Simulation summary

compound & space group & system & method & remark & lowest zone-centre optic mode frequency (negative when imaginary) [cm-1] \\
\hline
Bi3Sb2Te2 & C2/m & - & PET-OMAD-S (machine-learned potential) & - & 27.96 \\
RhAg3Cu4 & I4/mmm & - & MACE-MPA-0 (machine-learned potential) & - & 91.32 \\
Ca$_{2}$MgRh$_{2}$ & Immm, #71 & - & r2SCAN meta-GGA & - & 76.77 \\
Ga$_{2}$B$_{4}$N$_{3}$P$_{3}$ & P3m1, #156 & - & PET-MAD-S 1.6 (machine-learned potential) & - & 37.25 \\
Pt$_{3}$Zn$_{4}$ & R$\bar{3}$m, #166 & - & HSE06 hybrid DFT & - & 59.59 \\
V$_{3}$MoC$_{4}$ & P4/mmm, #123 & - & MACE-MPA-0 (machine-learned potential) & - & 121.7 \\
Ta$_{2}$SnO$_{6}$ & C2/m, #12 & - & DFT (PBEsol) & - & -72.93 \\
MgZnInAl2 & I4mm & - & PET-OMAD-S (machine-learned potential) & - & 75.50 \\
RbPbBi & P6$_{3}$mc, #186 & - & SevenNet-0 (machine-learned potential) & - & 15.37 \\
Cu$_{2}$CdTiSe$_{2}$Te$_{2}$ & Fmm2, #42 & - & PET-MAD-S 1.6 (machine-learned potential) & - & 48.24 \\
LiGaC$_{4}$N$_{4}$ & P$\bar{4}$3m, #215 & - & PET-OMAD-S+D3(BJ) (machine-learned potential) & - & 70.00 \\
U$_{2}$N$_{2}$S & P$\bar{3}$m1, #164 & - & MACE-MPA-0 (machine-learned potential) & - & 95.83 \\
Ta$_{4}$Mo$_{3}$ & P6/mmm, #191 & - & DFT (PBEsol) & - & 90.90 \\
Sr$_{2}$CuPAs & Cmc2$_{1}$, #36 & - & r2SCAN meta-GGA & - & 38.08 \\
SnSSe & P6$_{3}$mc, #186 & +3% biaxial strain in the (0001) plane & rev-vdW-DF2 & - & 26.39 \\
Ge$_{8}$Si$_{7}$C & R3m, #160 & - & PET-OMat-S (machine-learned potential) & - & 40.19 \\
Sr$_{3}$As$_{2}$ & P$\bar{3}$m1, #164 & - & r2SCAN meta-GGA & doubtful: it relaxed to a cell whose proportions differ from the given one's by over 8% & 84.42 \\
HfTiW$_{2}$C$_{3}$ & Cm, #8 & - & PET-OMat-S (machine-learned potential) & - & 134.5 \\
Y6GeTe3Se2 & C2/m & - & DFT (PBEsol) & - & 66.57 \\
TaNi$_{7}$ & P$\bar{6}$m2, #187 & - & EAM (force field) & - & 117.9 \\
TaPtSi & P$\bar{6}$2m, #189 & - & DFT (PBEsol) & - & 87.00 \\
CaScIrPt & Amm2, #38 & - & MACE-MPA-0 (machine-learned potential) & doubtful: it relaxed to a cell whose proportions differ from the given one's by over 8% & 67.59 \\
Pt3Ag5 & Cmmm & - & PET-MAD-S 1.6 (machine-learned potential) & - & 62.67 \\
Sc$_{4}$AsO$_{4}$ & I4/m, #87 & - & MACE-MPA-0 (machine-learned potential) & - & 52.26 \\
Ti$_{4}$CdAg & Pmmn, #59 & - & HSE06 hybrid DFT & - & 59.20 \\
Mg2Pb2S3Se & Cmm2 & - & DFT (PBEsol) & - & 34.16 \\
Ga$_{5}$N$_{4}$P & I$\bar{4}$m2, #119 & - & MACE-MPA-0 (machine-learned potential) & - & 81.53 \\
K$_{2}$PbZn$_{2}$S$_{4}$ & C2/m, #12 & - & SevenNet-l3i5 (machine-learned potential) & - & 41.08 \\
HfSnSe$_{4}$ & P$\bar{3}$m1, #164 & +2% biaxial strain in the (0001) plane, other dimensions held & optB88-vdW & - & 15.61 \\
MgCdHg$_{2}$Se$_{4}$ & Pmm2, #25 & - & PET-OMAD-S (machine-learned potential) & - & 22.54 \\
CuFe$_{4}$AlTe$_{8}$ & P$\bar{4}$2m, #111 & - & PET-OMat-S (machine-learned potential) & not the ground state & 30.83 \\
La2ScSn2 & Immm & - & DFT (PBEsol) & - & 65.93 \\